DFT results

When La$_2$NiRhGe$_4$ in Amm2 is calculated with r2SCAN, the mean Bader basin volume (La) is 21.9 Å³, the mean Bader basin volume (Ni) is 14.7 Å³, the mean Bader basin volume (Rh) is 19.9 Å³ and the mean Bader basin volume (Ge) is 20.4 Å³.
When Th$_6$C$_3$N$_2$H in C2/m is calculated with r2SCAN, the formation energy is -0.9 eV per atom.
We ran r2SCAN on Y2Ir3Ga in R-3m and found that its states at Fermi level with spin-orbit coupling is 0.52 per eV per atom.
When Ba(BrO$_3$)$_2$·H$_2$O in C2/c is calculated with r2SCAN, the mean Bader charge (Ba) is 1.72 e, the mean Bader charge (H) is 0.62 e, the mean Bader charge (Br) is 2.13 e and the mean Bader charge (O) is -1.03 e.
When HfFeB4 in Cmmm is calculated with r2SCAN, the field gradient Vzz (Hf) is -2.95 ×10²¹ V/m², the field gradient's asymmetry (Hf) is 0.12, the quadrupole coupling size (Hf) is 240 MHz, the highest NQR line (Hf) is 51.4 MHz, the field gradient Vzz (Fe) is -0.51 ×10²¹ V/m² and the field gradient's asymmetry (Fe) is 0.67.
We ran r2SCAN on Sc$_2$ZnAl$_3$ in Pmm2 and found that its colour CIELAB (L*) is 76, its colour CIELAB (a*) is 2, its colour CIELAB (b*) is 4 and its colour CIELAB (C*) is 5.
We ran r2SCAN on Ca5Au2In in I4/mcm and found that its interband ε2 (3 eV) is 2.5 and its interband ε2 (5 eV) is 4.7.
When LaAcTh$_2$As$_4$ in P2/m is calculated with r2SCAN+rVV10, the unscreened plasma energy of free electrons is 4.18 eV, the least unscreened plasma energy over polarisations is 4.10 eV, the lowest plasmon is 1.30 eV, the width of clear window above plasmon is 0.34 eV, the sunlight absorbed by an opaque piece is 60 % and the daylight through a 10 nm film is 52 %.
We ran r2SCAN on KHg(SCN)$_3$ in P2$_1$/m and found that its elastic constant (C44) is 2.7 GPa, its elastic constant (C55) is 5.3 GPa, its elastic constant (C66) is 5.2 GPa, its elastic constant (C15) is 1.7 GPa, its elastic constant (C25) is 0.0 GPa and its elastic constant (C35) is -3.3 GPa.
When AgCuSn$_2$S$_4$ in Fmm2 is calculated with r2SCAN, the states at the Fermi level is 0.13 per eV per atom.
We ran r2SCAN on SrMg2Zn2Ga2 in R-3m and found that its resistivity times mean free path along worst axis is 35.4 ×10⁻¹⁶ Ω m².
We ran r2SCAN on Ni$_9$Zn$_2$Sb in P4/mmm and found that its mean Bader charge (Ni) is -0.11 e, its mean Bader charge (Zn) is 0.32 e and its mean Bader charge (Sb) is 0.36 e.
When CoRu in Pmma is calculated with r2SCAN, the reflectance (450 nm) is 72 %, the reflectance (550 nm) is 69 %, the reflectance (633 nm) is 70 % and the reflectance (650 nm) is 70 %.
We ran HSE06 on SrLaCu$_2$O$_5$ in P4/mmm and found that its sizes of the largest moments within atomic spheres (Cu) is 0.80 μB and its sizes of the largest moments within atomic spheres (O) is 0.39 μB.
When VCr$_3$As$_4$ in P2/m is calculated with r2SCAN, the field gradient Vzz (V) is -3.18 ×10²¹ V/m², the field gradient's asymmetry (V) is 0.74, the quadrupole coupling size (V) is 3.99 MHz and the highest NQR line (V) is 0.805 MHz.
When SrPd$_2$Sn$_4$ in Pnma is calculated with r2SCAN, the states at Fermi level with spin-orbit coupling is 0.41 per eV per atom.